BiSbSe3, nanosheet by HSE06 => electron affinity 4.92 eV
ordered SnS0.5Te0.5, nanosheet by PBE => electron affinity 3.51 eV